With r²SCAN, we obtain for TaRh3 on AlGaN2(000-1) an interfacial energy σ of 1.96 J/m2.

Calculations on a rhodium germanide contact on β-Ga2O3(001) with r²SCAN yield an interfacial energy σ of 1.82 J/m2.

Calculations on Nb on AlN(0001) with r²SCAN yield an interfacial energy σ of 1.92 J/m2.

Calculations on a Gd3Si5 contact on AlGaSb2(001) with r²SCAN yield an interfacial energy σ of 0.37 J/m2.

Calculations on a strontium monogermanide contact on β-Ga2O3(001) with r²SCAN yield an interfacial energy σ of -1.67 J/m2.

With r²SCAN, we obtain for a tungsten diboride contact on H-terminated diamond(111) an interfacial energy σ of 0.51 J/m2.

Calculations on a NbGa3 contact on 3C-SiC(001) with r²SCAN yield an interfacial energy σ of 2.16 J/m2.

With r²SCAN, we obtain for a palladium antimonide contact on zinc oxide (000-1) an interfacial energy σ of 1.14 J/m2.